* WP2(010) (Cmc21) on top of K3AuO(110) (Pm-3m): r²SCAN+rVV10 shortest nearest-neighbor distance across the interface 3.29 Å, interfacial dipole energy 2.98 eV
* CuAu(101)–BaO-terminated BaSnO3(001) interface: r²SCAN+rVV10 vertical distance across the interface 2.64 Å
* MgS–HgxZn1−xS (x = 0.6875) heterointerface grown on GaAs(001): HSE06 + SOC CBO (Hg0.6875Zn0.3125S relative to MgS) -2.083 eV, VBO (MgS relative to Hg0.6875Zn0.3125S) -1.414 eV, calculated Eg(MgS) 4.534 eV, calculated Eg(Hg0.6875Zn0.3125S) 1.037 eV
* ThOTe(001) (P4/nmm) with a Ti5Si4(001) (P41212) overlayer: r²SCAN+rVV10 with HSE06 band edges (remark: this method failed a lab check: a barrier's change between two metals on one substrate) n-type SBH -0.24 eV, p-type SBH 0.78 eV
* CdS(10-10) (P63mc) with a W(110) (Im-3m) overlayer: r²SCAN+rVV10 with HSE06 band edges (remark: this method failed a lab check: a barrier's change between two metals on one substrate) n-type SBH 0.02 eV, p-type SBH 2.18 eV
* MnF2(100) (P42/mnm) grown on GaAs(110) (F-43m): r²SCAN+rVV10 with HSE06 band edges VBO (MnF2 relative to GaAs) -1.90 eV, CBO (MnF2 relative to GaAs) 1.61 eV
* monolayer SnO on Pt(111): r²SCAN+rVV10 work of adhesion W_adh for rigid separation 2.481 J/m2, out-of-plane spacing between the 2D layer and the electrode 2.211 Å, contact work function 5.869 eV, VL shift on addition of the two-dimensional layer -1.861 eV
* NiSi2(111) (Fm-3m) on top of WC(11-20) (P-6m2): r²SCAN+rVV10 work of interfacial separation 3.29 J/m2, shortest nearest-neighbor distance across the interface 1.83 Å, Φ(NiSi2) − Φ(WC) -0.22 eV
* CuAlS2(110) (I-42d) grown on ZnS(110) (F-43m): r²SCAN+rVV10 with dielectric-dependent hybrid r²SCAN band edges (remark: this method missed its lab check) CBO (CuAlS2 relative to ZnS) 0.32 eV
* P63/mmc V2GaC(0001) on R3m InSe(0001): r²SCAN+rVV10 shortest nearest-neighbor distance across the interface 2.39 Å, interfacial dipole energy -0.37 eV
* AlN(000-1) covered by Au3Cu: r²SCAN with HSE06 band edges (remark: this method failed its lab check) n-type SBH 4.54 eV, p-type SBH 1.07 eV
* AlP(111)A (F-43m) grown on Si3N4(0001) (P63/m): r²SCAN+rVV10 with HSE06 band edges VBO (AlP relative to Si3N4) 0.13 eV, CBO (AlP relative to Si3N4) -3.39 eV